{"compound": "ThRh3(110) (Pm-3m)/NdPdBi(110) (F-43m)", "method": "r²SCAN+rVV10", "shortest distance across [Å]": 2.67, "interface dipole [eV]": 0.670}
{"compound": "TbAs(100) (Fm-3m)/RbDyS2(0001) (R-3m)", "method": "r²SCAN+rVV10", "remark": "this method failed a lab check: work of separation", "work of separation [J/m²]": 0.243}
{"compound": "Cu2CdSiTe4(110) (I-42m)/BaSnO3(110) (Pm-3m), fit 3", "method": "r²SCAN+rVV10", "work of separation [J/m²]": 0.917, "shortest distance across [Å]": 1.88, "interface dipole [eV]": 0.458}
{"compound": "CaGe2O5(100) (P-1)/SiO2(001) (P43212)", "method": "r²SCAN+rVV10", "shortest distance across [Å]": 1.64}
{"compound": "InP(110)–C49-TiSi2 interface", "method": "r2SCAN", "interface energy [J/m²]": 0.467}
{"compound": "Ta2Si(101) (I4/mcm)/BiOI(001) (P4/nmm)", "method": "r²SCAN+rVV10", "shortest distance across [Å]": 2.84, "interface dipole [eV]": -0.167}
{"compound": "PtTe2/WSe2 monolayer", "method": "r²SCAN+rVV10 with HSE06 band edges", "remark": "this method failed a lab check: a barrier's change between two contacts, against spectra", "electron barrier [eV]": 0.878, "hole barrier [eV]": 0.871}
{"compound": "AlGa3N4(010) (Cm) [wurtzite (11-20)] on a BeTe(110) (F-43m) substrate", "method": "r²SCAN+rVV10 with HSE06 band edges", "valence offset (film less substrate) [eV]": -1.26, "conduction offset (film less substrate) [eV]": 0.0838}
{"compound": "RbYS2(10-14) (R-3m)/Ag2SiO3(011) (P212121)", "method": "r²SCAN+rVV10", "work of separation [J/m²]": 1.25, "shortest distance across [Å]": 2.25, "interface dipole [eV]": -0.840}
{"compound": "KErS2(10-14) (R-3m)/ZnSe(110) (F-43m)", "method": "r²SCAN+rVV10", "work of separation [J/m²]": 0.552, "shortest distance across [Å]": 2.39, "interface dipole [eV]": -1.18}
{"compound": "MoS2(0001) (R3m)/CaB2O4(001) (Pbcn)", "method": "r²SCAN+rVV10", "work of separation [J/m²]": 0.288, "shortest distance across [Å]": 3.00, "interface dipole [eV]": -0.104}
{"compound": "β-AlxIn1−xGaO3 (x = 0.5)/β-(InxGa1−x)2O3 (x = 0.25) interface on a (−201) β-Al0.5In0.5GaO3 substrate", "method": "a dielectric-dependent hybrid with spin–orbit coupling", "electron barrier from the first layer into the second [eV]": -0.265, "theoretical first layer's gap [eV]": 4.69, "theoretical second layer's gap [eV]": 4.51}
{"compound": "Pm-3m PrB6(111) on Fm-3m TiC(100)", "method": "r²SCAN+rVV10", "work of separation [J/m²]": 1.82, "shortest distance across [Å]": 1.66, "contact potential [eV]": -0.685}
{"compound": "Cmmm Nb5B6(010) on P-3m1 La2O3(0001)", "method": "r²SCAN+rVV10", "shortest distance across [Å]": 2.10, "interface dipole [eV]": 1.35}
{"compound": "SrNiF6(11-20) (R-3m)/KBr(100) (Fm-3m), fit 2", "method": "r²SCAN+rVV10", "work of separation [J/m²]": 0.430, "shortest distance across [Å]": 2.61, "interface dipole [eV]": 1.61}
{"compound": "PtTe2 on PtS2", "method": "r²SCAN+rVV10", "binding energy [meV/Å²]": 14.8, "spacing [Å]": 3.54, "interface dipole [eV]": -0.197}
{"compound": "BaO(100) (Fm-3m)/GaP(100) (F-43m)", "method": "r²SCAN+rVV10", "work of separation [J/m²]": 1.23, "shortest distance across [Å]": 1.91, "interface dipole [eV]": -3.14}
{"compound": "Si3N4(11-20) (P63/m) on a BaMoO4(101) (I41/a) substrate", "method": "r²SCAN+rVV10 with HSE06 band edges", "valence offset (film less substrate) [eV]": 2.50, "conduction offset (film less substrate) [eV]": 2.77}
{"compound": "CaO(100) (Fm-3m) on a RbTmO2(10-11) (R-3m) substrate, fit 2", "method": "r²SCAN+rVV10 with HSE06 band edges", "remark": "4f levels left out", "valence offset (film less substrate) [eV]": 1.25, "conduction offset (film less substrate) [eV]": 1.44}
{"compound": "P4/nmm BaHBr(001) on Fm-3m PbSe(100)", "method": "r²SCAN+rVV10 with HSE06 band edges", "valence offset (film less substrate) [eV]": -1.76, "conduction offset (film less substrate) [eV]": 2.01}
{"compound": "Nb(110) (Im-3m) contact to La2O2Te(103) (I4/mmm)", "method": "r²SCAN+rVV10 with HSE06 band edges", "remark": "this method failed a lab check: a barrier's change between two metals on one substrate", "electron barrier [eV]": 0.820, "hole barrier [eV]": 1.80}
{"compound": "Ti(0001) (P63/mmc)/Au(111) (Fm-3m), fit 2", "method": "r²SCAN+rVV10", "work of separation [J/m²]": 4.29, "shortest distance across [Å]": 2.71, "contact potential [eV]": -0.531}
{"compound": "InSe(0001) (P63/mmc)/RbLaSe2(0001) (R-3m)", "method": "r²SCAN+rVV10", "work of separation [J/m²]": 0.167, "shortest distance across [Å]": 3.34, "interface dipole [eV]": 1.64}
{"compound": "LuNbO4(22-1) (C2/c) on a HfO2(111) (Fm-3m) substrate", "method": "r²SCAN+rVV10 with HSE06 band edges", "valence offset (film less substrate) [eV]": -0.472, "conduction offset (film less substrate) [eV]": -0.701}
{"compound": "CaSe(100) (Fm-3m) on a SiC(110) (F-43m) substrate", "method": "r²SCAN+rVV10 with HSE06 band edges", "valence offset (film less substrate) [eV]": 0.129, "conduction offset (film less substrate) [eV]": 0.752}
{"compound": "BAs(001)–La interface", "method": "r²SCAN with HSE06 band edges", "remark": "this method failed a lab check: a barrier's change between two contacts on one III–V crystal; this method failed a lab check: a barrier's change between two nitrides or other such compounds on Si or Ge", "electron barrier [eV]": 1.17, "hole barrier [eV]": 0.592}
{"compound": "MoN(10-10) (P63mc) contact to SrTiN2(001) (P4/nmm)", "method": "r²SCAN+rVV10 with HSE06 band edges", "remark": "this method failed a lab check: a barrier's change between two metals on one substrate", "electron barrier [eV]": 0.0281, "hole barrier [eV]": 1.89}
{"compound": "BaO(100) (Fm-3m) on a Nd2O2Te(102) (I4/mmm) substrate", "method": "r²SCAN+rVV10 with HSE06 band edges", "remark": "4f levels left out", "valence offset (film less substrate) [eV]": -1.57, "conduction offset (film less substrate) [eV]": -0.512}
{"compound": "Al0.1875Ga0.8125As0.4375P0.5625/AlxGa1−xAs (x = 0.25) interface on a (001) GaAs substrate", "method": "HSE06 with spin–orbit coupling", "electron barrier from the first layer into the second [eV]": -0.0281, "hole barrier from the first layer into the second [eV]": -0.127, "theoretical first layer's gap [eV]": 1.78, "theoretical second layer's gap [eV]": 1.62}
{"compound": "ZnGa2S4(100) (I-4) on a GaN(11-20) (P63mc) substrate", "method": "r²SCAN+rVV10 with HSE06 band edges", "valence offset (film less substrate) [eV]": 0.246, "conduction offset (film less substrate) [eV]": 0.619}
{"compound": "a-Be0.8Zr0.2O1.2/4H-SiC insulator-semiconductor interface", "method": "r²SCAN with hybrid band edges", "remark": "a learned potential made the glass", "hole barrier [eV]": 2.47}
{"compound": "ZnGeAs2(110) (I-42d) on a Si(110) (Fd-3m) substrate", "method": "r²SCAN+rVV10 with HSE06 band edges", "valence offset (film less substrate) [eV]": 0.227, "conduction offset (film less substrate) [eV]": 0.132}